Simulation summary

Q: What does GW (G₀W₀@r2SCAN) give for Ga4Al2AsP5 (space group Cm)?
A: The calculated E_gap is 2.32 eV.

Q: What does DFT-r2SCAN give for AgVF6 (space group C2/m) (remark: doubtful)?
A: The electron effective mass m* is 3.43 m_e.

Q: What does MACE-MPA-0 (machine-learned potential) give for Ca2O2Cl3 (space group C2/m) (-2% uniaxial deformation along [100]) (remark: doubtful: it relaxed to a cell whose proportions differ from the given one's by over 8%)?
A: The average volume per atom is 22.3 Å^3/atom.

Task: estimate the DFT-r2SCAN result for Ga4In3Sb7 (space group R3m).
Answer: average volume per atom 31.6 Å^3/atom